Simulation summary

## SiOCH, modeled as methylated amorphous SiO<sub>2</sub> with 2.8 Si-CH<sub>3</sub> and 1.4 OH per nm², reaction O-H* + SiH(NMe2)3 → O-SiH(NMe2)2* + HNMe2 (SiH(NMe2)3 = tris(dimethylamino)silane), 1.45 nm² cell, gas at 10 Pa
transition-state theory on rev-vdW-DF2//r²SCAN+rVV10 results
remark: this method missed its lab check on sticking probabilities; a higher saddle may lie on the way; one patch of a glass that a learned potential made; the slab may have a lower form
log10 of the net turnover frequency in s⁻¹ at 150 °C, neglecting competing reactions: -0.6
log10 of the net turnover frequency in s⁻¹ at 250 °C, neglecting competing reactions: -1.1
log10 of the net turnover frequency in s⁻¹ at 350 °C, neglecting competing reactions: -1.5
log10 of the net turnover frequency in s⁻¹ at 450 °C, neglecting competing reactions: -1.7